Computed values

wurtzite AlN with Gd on 8.33% of the cation sites, (0001) film at -3% biaxial strain, one quasi-random Al44Gd4N48 cell, single domain
functional: DFT-PBEsol
remark: not checked against measurements
piezoelectric stress constant e33: 1.09 C/m²
piezoelectric stress constant e31: -0.77 C/m²
piezoelectric stress constant e15: -0.61 C/m²
effective piezoelectric stress coefficient e<sub>31</sub>,f of a clamped film: -1.12 C/m²

amorphous In-Ga-Zn oxide (In:Ga:Zn = 1:3:2), O atom (of a hydroxyl; neighbours Zn at 1.97 Å (which has 4 O), In at 2.11 Å (6 O); H at 0.984 Å; 0.98 Å from the defect) at interstitial H (charge +1; as a hydroxyl; nearest metals Zn at 2.5 Å, In at 2.7 Å, Zn at 2.8 Å, Ga at 3.0 Å and Zn at 3.0 Å)
functional: DFT-r2SCAN
remark: such values missed their lab check; a learned potential made the glass
¹⁷O quadrupolar coupling constant C_Q: -5.96 MHz
EFG asymmetry parameter η: 0.79

monoclinic HfO<sub>2</sub>, (La<sub>Hf</sub> + v<sub>O</sub>) complex, charge +1, on the O site with 3 Hf at 2.04 to 2.14 Å, atom: O with 4 Hf at 2.10 to 2.42 Å, 2.1 Å from the defect
functional: PBEsol ΔSCF on r²SCAN geometries
remark: such values missed their lab check
O 1s core-level shift relative to the same site in the perfect crystal: 0.68 eV
O 1s core-level shift with respect to the site-averaged pristine bulk value: 0.91 eV

O_i defect in amorphous In-Ga-Zn oxide, cation ratio In:Ga:Zn = 2:3:1, site of a peroxide dumbbell at defect charge 0, one O lying 1.94 Å from Ga and 2.12 Å from In, its partner 2.00 Å from Ga and 2.61 Å from In, Fermi level at E<sub>C</sub>, half of one O<sub>2</sub> molecule as reference
functional: DFT-HSE06
remark: a learned potential made the glass; not checked against measurements, and a related check on crystals missed; a single hole may be bound too weakly; one site in one model; includes a lasting rearrangement of the glass
ΔE<sub>f</sub> (charge -1): 0.03 eV

a-InGaZnO (In:Ga:Zn = 3:2:1), Ga atom (neighbours O at 1.87, 1.91, 1.93 and 2.31 Å; H at 1.56 Å; nearest metal Ga at 2.97 Å; 1.56 Å from the defect) at interstitial H (charge -1; as H on metal; nearest metals Ga at 1.6 Å, In at 2.5 Å, In at 2.7 Å, Ga at 3.2 Å and Ga at 3.3 Å)
functional: HSE06 ΔSCF on r²SCAN geometries
remark: not checked against measurements; a learned potential made the glass; usually not the lowest form at this charge; includes a lasting rearrangement of the glass; without the cell's charged background, about 0.2 eV higher per unit of positive charge
Ga 2p core-level binding energy shift relative to the Ga average in the defect-free film: -0.25 eV

amorphous Al2O3 with 7.2 F per nm², Cl atom (in Cl3Hf; bonded to Hf; Cl-Hf 2.33 Å) of reacted HfCl4 (split into Cl3Hf (on F and O) and Cl (on Al)), coverage 0.90 per nm²
functional: HSE06 ΔSCF on r²SCAN+rVV10 geometries
remark: its lab check passed, but had no case like this; one small patch, and a learned potential made the glass; the surface is metastable, as it has a lower form; other products may be lower
binding energy E<sub>b</sub> of the chlorine 2p3/2 level with respect to the vacuum level of the surface without adsorbates (calibrated to one measured line): 205.35 eV

a-InGaZnO (In:Ga:Zn = 2:1:1), O atom (bonded to 3 In and 1 Zn; 3.79 Å from the defect) at interstitial H (charge +1; as a hydroxyl; nearest metals In at 2.6 Å, In at 2.8 Å, In at 2.8 Å, In at 3.0 Å and Ga at 3.1 Å)
functional: DFT-r2SCAN
remark: not checked against measurements; a learned potential made the glass; without the cell's charged background, about 0.2 eV higher per unit of positive charge; with the core hole its sign may differ
O 1s BE shift (initial state only) vs. mean O BE of the defect-free film: 0.67 eV
initial-state O 1s core-level binding energy shift relative to the same atom in the defect-free structure: 0.15 eV

gaseous acetylacetone (enol) (Hacac), O atom (bonded to C; accepting an H bond from O), isolated gas-phase molecule
functional: HSE06 ΔSCF on r²SCAN+rVV10 geometries
O 1s binding energy (referenced to the vacuum level, calibrated to one measured line): 537.19 eV
E<sub>B</sub>(O 1s) − E<sub>B</sub>(O 1s of O bonded to 2 H in gas-phase H<sub>2</sub>O): -2.71 eV

the gas-phase dissociative ionization e⁻ + ZnEt(NiPr2) → ZnEt⁺ + NiPr2 + 2 e⁻
functional: B2GP-PLYP-D3(BJ)//ωB97X-D3(BJ)
remark: not checked against measurements
0 K thermochemical threshold energy: 10.02 eV

reaction of NH<sub>3</sub> with Si(OH)<sub>2</sub>F–OSi(OH)<sub>3</sub> (model compound for SiO<sub>2</sub>) that cleaves the Si–O linkage in aqueous solution, plus 3 explicit H2O, etchant conc. 1 M, proceeding associatively
functional: r²SCAN-D4/SMD//B3LYP-D4
remark: this method missed its lab check
ΔG of the reactant complex vs. separated reactants (25 °C): -9.5 kJ/mol
activation free energy from the separated reactants to the first transition state (Si–N bond formation) at 25 °C: 27.9 kJ/mol
ΔG of the first intermediate (adduct) vs. separated reactants at 25 °C: 11.0 kJ/mol
ΔG<sub>TS2</sub> relative to the free reactants (Si-O bond forming, T = 25 °C): 55.4 kJ/mol
relative free energy at 25 °C of the adduct formed as the second intermediate, with the sum of the isolated reactants set to zero: 44.0 kJ/mol
free energy at 25 °C of the third activated complex (3 hydrogen transfers) with the separated reactants taken as zero: 69.4 kJ/mol

Ga-Zn-O in the amorphous phase (Ga:Zn at. ratio 2:1), Zn atom (neighbours O at 1.89, 1.96 and 2.19 Å; nearest metal Ga at 2.52 Å; 4.31 Å from the defect) with the most spin in its sphere at an O vacancy holding one H (charge 0; as H on metal; the missing O was bonded to 3 Ga; nearest metals Ga at 1.5 Å, Ga at 2.0 Å, Ga at 2.7 Å, Zn at 2.8 Å and Zn at 3.4 Å)
functional: DFT-r2SCAN
remark: a learned potential made the glass; this form is never the stable one in HSE06
s-orbital spin population in the atom's PAW sphere: 0.115 electrons
on-site p spin magnetisation within the PAW radius: 0.073 electrons
spin-up minus spin-down d occupation in the atom's PAW sphere: -0.004 electrons

As in place of one Si atom 4.5 Å below the Si-terminated CoSi2(111) surface
functional: r²SCAN+rVV10 on rescaled rev-vdW-DF2 geometries
remark: the same calculation in rev-vdW-DF2 missed its lab check on pure metals; the thin clean slab is slightly more stable with its upper planes slid
substitution energy of As for Si (As referenced to gas-phase AsH<sub>3</sub> minus 3/2 H<sub>2</sub>, Si to solid Si): 0.12 eV
energy of segregation from the corresponding site 6.1 Å deep to this site (negative if favorable): 0.01 eV

unsupported (-111) nanosheet comprising 6 cationic layers of m-ZrO<sub>2</sub> (P21/c), bare, doped with 1 Ge for Zr per 44 Å² cell, dopants in the outermost cation layer
functional: r²SCAN+rVV10
remark: not checked against measurements; the k-mesh can miss a band edge
ionisation potential of the dopant-side surface: 6.72 eV
ionization energy at the surface far from the dopants: 6.86 eV
E<sub>vac</sub> − E<sub>CBM</sub> at the surface near the dopants: 2.83 eV
χ (surface far from the dopants): 2.96 eV
calculated band-gap energy (counting any surface states): 3.89 eV

the reaction Mo(PhEt)2(g) + 32/3 O3(g) → Mo(s) + 16 CO2(g) + 10 H2(g), PhEt: ethylbenzene
functional: rev-vdW-DF2
remark: this method missed its lab check, putting depositions too far uphill
reaction energy from total electronic energies: -76.22 eV
reaction free energy ΔG(T = 200 °C, p<sub>i</sub> = 1 bar for each gas): -86.26 eV
reaction free energy ΔG(T = 300 °C, p<sub>i</sub> = 1 bar for each gas): -88.08 eV
reaction free energy ΔG(T = 400 °C, p<sub>i</sub> = 1 bar for each gas): -89.91 eV

the reaction Si3H8* + F* → SiH3SiH2SiH2* + HF* on Si-terminated tetragonal WSi2(112)
functional: harmonic transition-state theory on rev-vdW-DF2
remark: this method missed its lab check on barriers
log10 of the forward rate constant in s⁻¹ at 200 °C, per site at unit coverages: -7.6
log10 of the forward rate constant in s⁻¹ at 300 °C, per site at unit coverages: -4.3
log10 of the forward rate constant in s⁻¹ at 400 °C, per site at unit coverages: -1.9
log10 of the reverse rate constant in s⁻¹ at 300 °C, per site at unit coverages: 2.8

wurtzite ZnO, C<sub>O</sub> center, charge 0, spin 1, about C1 symmetry, nucleus: Zn with 3 O at 1.96 to 1.98 Å and 1 C at 2.05 Å, 2.05 Å from the atom with the most spin
functional: DD-PBE0 on HSE06 geometries
remark: the isotropic part lacks core polarization
isotropic hyperfine coupling constant of ⁶⁷Zn: 24.3 MHz
axial hyperfine parameter b(⁶⁷Zn) (where A∥ = a + 2b): 5.29 MHz

2H-MoS<sub>2</sub>, Ti<sub>i</sub> center
functional: DFT-HSE06
remark: this charge state isn't settled
shortest Ti–S bond length, q = +3: 2.44 angstrom
shortest Ti–S bond length, q = +2: 2.48 angstrom
shortest Ti–S bond length, q = 0: 2.46 angstrom
shortest Ti–S bond length, q = -2: 2.46 angstrom

single chlorine atom substituted into the palladium lattice 2.3 Å beneath the (111) face
functional: RPBE on rescaled rev-vdW-DF2 geometries
remark: the same calculation in rev-vdW-DF2 missed its lab check on pure metals
incorporation energy of Cl in place of Pd (Cl supplied by gaseous HCl minus ½ H<sub>2</sub>, displaced atom going to crystalline Pd): 2.56 eV
energy of segregation from the corresponding site 4.5 Å deep to this site (negative if favorable): 0.01 eV

w-AlN(0001) capacitor (Ir(111) electrodes, shorted, V = 0), monodomain ferroelectric 8 cation layers thick, fcc Ir constrained to its in-plane lattice, abrupt interfaces
functional: RPBE on r²SCAN+rVV10 geometries
remark: the same calculation in r2SCAN+rVV10 missed its lab check; includes any change in the interface's bonding
Δφ<sub>Bn</sub> on switching P from pointing toward the electrode to pointing away from it: -0.21 eV

an isolated pair of neutral Mn and Tl atoms, lowest electronic state found
functional: scalar-relativistic r²SCAN
highest occupied molecular orbital energy at a separation of 2.2 Å: -4.09 eV
highest occupied molecular orbital energy at a separation of 2.4 Å: -3.80 eV
highest occupied molecular orbital energy at a separation of 2.6 Å: -3.56 eV

wurtzite GaN (P63mc), interstitial H next to interstitial N, charge 0, atom: N with 1 N at 1.44 Å and 2 Ga at 1.86 Å, bonded to the defect's own N
functional: PBEsol ΔSCF on r²SCAN geometries
remark: such values missed their lab check
change in nitrogen 1s binding energy from its perfect-crystal value: -0.07 eV

OH* on Rh(111), supercell area of 1.01 nm²
functional: optB88-vdW//rev-vdW-DF2
average formation energy per adsorbed species at 1.0 per square nanometre, relative to H<sub>2</sub>O and H<sub>2</sub> in the gas phase: -0.04 eV
average formation energy per adsorbed species at 4.0 per square nanometre, relative to H<sub>2</sub>O and H<sub>2</sub> in the gas phase: -0.11 eV
average formation energy per adsorbed species at 7.9 per square nanometre, relative to H<sub>2</sub>O and H<sub>2</sub> in the gas phase: -0.13 eV
average formation energy per adsorbed species at 11.9 per square nanometre, relative to H<sub>2</sub>O and H<sub>2</sub> in the gas phase: -0.01 eV
average formation energy per adsorbed species at 13.9 per square nanometre, relative to H<sub>2</sub>O and H<sub>2</sub> in the gas phase: 0.09 eV
average formation energy per adsorbed species at 15.9 per square nanometre, relative to H<sub>2</sub>O and H<sub>2</sub> in the gas phase: 0.14 eV

interstitial H near the interface of amorphous Al2O3 on β-Ga2O3(-201), 0.0 Å into the β-Ga2O3 from interface 2, bonded to 1 O at charge +1, bonded to 1 Ga at charge -1
functional: DFT-HSE06
remark: one site in one model; the H stays a proton, with its electrons on the stack's own atoms; its depth differs with its charge; this method missed its lab check
spacing of the (q/q−1) and (q+1/q) charge transition levels, U_eff = ε(q/q−1) − ε(q+1/q), at q = 0: -2.17 eV

an O vacancy in amorphous In-Ga oxide (In:Ga = 2:1), mean over sites
functional: DD-PBE0
remark: a learned potential made the glass; not checked against measurements; only 16 of 32 sites gave a value; in r2SCAN it would probably ionise first at most sites; a larger cell would probably lower r2SCAN's barrier at most sites
lowest single-hop vacancy migration barrier, charge 0: 2.06 eV

gaseous TaO2(OH), name: hydroxodioxotantalum
functional: binary-encounter-Bethe (BEB) theory on Hartree-Fock orbitals with an ωB97M-V threshold
remark: not checked against measurements; Hartree-Fock's electronic state may differ from DFT's
maximum total ionisation cross section by electron impact: 8.66 Å²
electron impact energy at maximum σ<sub>ion</sub>: 92 eV

a-InGaZnO (In:Ga:Zn = 4:2:3), O atom (bonded to 1 In and 2 Ga; 2.62 Å from the defect) at an O vacancy holding one H (charge -1; as H on metal; the missing O was bonded to 2 In and 2 Ga; nearest metals In at 1.5 Å, Zn at 1.7 Å, In at 2.3 Å, Ga at 2.8 Å and Ga at 3.7 Å)
functional: DFT-r2SCAN
remark: not checked against measurements; a learned potential made the glass; metals trap two of the electrons, and in HSE06 such forms are almost never as stable as charge +1; without the cell's charged background, about 0.2 eV higher per unit of positive charge; with the core hole its sign may differ
O 1s BE shift (initial state only) vs. mean O BE of the defect-free film: 0.16 eV
initial-state O 1s core-level binding energy shift relative to the same atom in the defect-free structure: 0.06 eV

gas-phase ligand-exchange TS for SiHCl<sub>3</sub> + SiH<sub>3</sub>N(CH<sub>3</sub>)<sub>2</sub> → SiHCl<sub>2</sub>N(CH<sub>3</sub>)<sub>2</sub> + SiH<sub>3</sub>Cl, singlet PES
functional: ωB97X-D3(BJ)
distance between the Si and Cl atoms of the bond being broken: 2.54 angstrom
Mayer bond order (MBO) of the Si–Cl bond being broken: 0.43
distance between the Si and N atoms of the bond being broken: 1.98 angstrom
Mayer bond order (MBO) of the Si–N bond being broken: 0.66
length of the developing silicon–nitrogen bond: 1.83 angstrom
Mayer bond index for the forming Si-N bond: 0.84

In-Zn-O in the amorphous phase (In:Zn at. ratio 1:5), Zn atom (with a share of the trapped electrons; neighbours O at 2.00, 2.00 and 2.04 Å; nearest metal Zn at 2.56 Å; 1.87 Å from the defect) at an O vacancy (charge 0; the missing O was bonded to 4 Zn; nearest metals Zn at 1.7 Å, Zn at 1.9 Å, Zn at 2.1 Å, Zn at 2.8 Å and Zn at 2.9 Å)
functional: HSE06 on r²SCAN geometries
remark: such values missed their lab check; a learned potential made the glass; it may ionize in a larger cell
⁶⁷Zn quadrupolar coupling constant C_Q: 17.9 MHz
EFG asymmetry parameter η: 0.31

gaseous IrCp(C4H6), name: (butadiene)(cyclopentadienyl)iridium
functional: binary-encounter-Bethe (BEB) theory on Hartree-Fock orbitals with an ωB97M-V threshold
remark: not checked against measurements; Hartree-Fock's electronic state may differ from DFT's
total electron impact ionisation cross-section at 8 eV: 0.188 Å²
total electron impact ionisation cross-section at 10 eV: 0.942 Å²
total electron impact ionisation cross-section at 12 eV: 2.41 Å²
total electron impact ionisation cross-section at 15 eV: 5.19 Å²
total electron impact ionisation cross-section at 20 eV: 10.6 Å²
total electron impact ionisation cross-section at 30 eV: 18.6 Å²

O vacancy near the SiO<sub>2</sub>/Si<sub>3</sub>N<sub>4</sub> interface, 0.4 Å into the a-Si<sub>3</sub>N<sub>4</sub> layer from interface 2, bonded to 2 Si, E<sub>F</sub> at E<sub>V</sub>(a-Si<sub>3</sub>N<sub>4</sub>), reference: O<sub>2</sub> molecules
functional: DFT-r2SCAN
remark: one site in one model; not checked against measurements
ΔE<sub>f</sub>, charge state +2: 6.12 eV
ΔE<sub>f</sub>, charge state +1: 6.41 eV
ΔE<sub>f</sub>, charge state 0: 5.93 eV

RhSi (Pnma), free-standing 0.47 nm diameter [001] nanowire, 8 atoms per repeat, as Rh4Si4, 300 K, current along the wire
functional: PBEsol + non-self-consistent spin-orbit coupling on rescaled r²SCAN geometries
remark: not checked against measurements; partly reconstructed from the ideal cut
conductance in the ballistic limit (Fermi energy shifted by -0.2 eV): 1.82 G₀
conductance in the ballistic limit (Fermi energy shifted by -0.1 eV): 0.633 G₀
conductance in the ballistic limit (Fermi energy shifted by +0.1 eV): 0.612 G₀
conductance in the ballistic limit (Fermi energy shifted by +0.2 eV): 1.74 G₀

interstitial C inside the layer in free-standing monolayer 1T-SnS2
functional: DFT-HSE06
remark: a charge is only barely stable
most positive stable charge state: 2 e
q<sub>min</sub> (stable charge states): -1 e